DFT results

[r2SCAN+rVV10//rev-vdW-DF2] dissociation of adsorbed CH2C(O)CHC(CH2)O into adsorbed CH2C(O)CHC(CH)O and H on Mo(111) (remark: the same calculation in rev-vdW-DF2 missed its lab check): forward barrier E_a,fwd, referenced to the adsorbed reactant = 1.04 eV
[transition-state theory on optB88-vdW//r2SCAN+rVV10] bare (0001) face of ruthenium, tricarbonyl(trimethylenemethane)ruthenium adsorbed on a full inhibitor layer of butanethiol (bound by BuSH → C4H9S* + ½ H2; 5.7 per nm²), less one molecule per cell,, slab cell with a surface area of 1.57 nm² (remark: not checked against measurements; the adsorbed precursor has a lower state, perhaps behind a barrier; with estimated vibrations): log10 k_des (k_des in s⁻¹) for desorption of the intact molecule at 150 °C = 10.6, log10 k_des (k_des in s⁻¹) for desorption of the intact molecule at 250 °C = 12.0, log10 k_des (k_des in s⁻¹) for desorption of the intact molecule at 350 °C = 12.8
[r2SCAN ΔSCF] wurtzite gallium mononitride, P–Ge defect pair (P_N–Ge_Ga), charge +1, atom: Ge with 3 N at 1.88 Å and 1 P at 2.18 Å, part of the defect (remark: such values missed their lab check): Ge 2p binding energy minus that of germanium substituting for gallium in charge state +1 = -0.31 eV, initial-state term of ΔE_B(Ge 2p) (reference: Ge on the Ga site, defect charge +1) = -0.12 eV, final-state contribution to the Ge 2p core-level shift relative to Ge on the Ga site in charge state +1 = -0.19 eV
[r²SCAN] amorphous In-Ga oxide (In:Ga = 3:1), In atom (bonded to 5 O; to 6 O without the defect; 2.77 Å from the defect) at interstitial H (charge +1; as a hydroxyl; nearest metals In at 2.7 Å, In at 2.8 Å, In at 2.8 Å, In at 3.0 Å and In at 3.0 Å) (remark: such values missed their lab check, which had only other elements; a learned potential made the glass; includes a lasting rearrangement of the glass): C_Q(¹¹⁵In) = 148 MHz, electric-field-gradient (EFG) asymmetry η = 0.42
[rev-vdW-DF2//r2SCAN+rVV10] clean Si(001)-2×1, reaction AsH3(g) → AsH2* + H* (dissociative adsorption) at the two atoms of one dimer (bare Ge and bare Ge), 2.36 nm² cell (remark: r2SCAN+rVV10 missed its lab check on barriers; the adsorbed state is at another site): activation energy with respect to the adsorbed reactant = 0.83 eV
[transition-state theory on rev-vdW-DF2//r2SCAN+rVV10] clean (110)-oriented AlAs surface, reaction Mg (adatom) + Al (top layer) → Mg (top layer) + Al (adatom) (an adatom's exchange into the top layer), lateral cell area of 1.36 nm² (remark: not checked against measurements; its electronic state is in doubt): log k (base 10, s⁻¹), 400 °C = -0.9, log k (base 10, s⁻¹), 550 °C = 1.6, log k (base 10, s⁻¹), 700 °C = 3.3
[r2SCAN+rVV10] amorphous SiO2 surface model (OH coverage = 4.1 nm⁻²), band of the O-H stretch of weakly hydrogen-bonded OH bonded to Si (one mode per cell) at the reacting site before the step O-H* + O-Hf(NEtMe)3* → (O)2Hf(NEtMe)2* + HNEtMe (earlier: Hf(NEtMe)4 binds at O-H and loses NEtMe as HNEtMe), A_cell = 1.5 nm² (remark: one small patch, and a learned potential made the glass): average interatomic distance in the bonds that stretch = 0.966 angstrom, bond-projected interatomic force constant in Cartesian coordinates = 47.7 eV/Å², H···O hydrogen bond distance = 2.37 angstrom
[PBEsol] CaF2-type cobalt disilicide, Cr at the Co position (Cr_Co) (remark: it may have changed its form; not checked against measurements): ΔE_f at -2% biaxial strain in the (001) plane, lowest-energy defect orientation = -230 meV, ΔE_form (+1% strain, uniaxial stress ∥ [100], most stable orientation) = -90 meV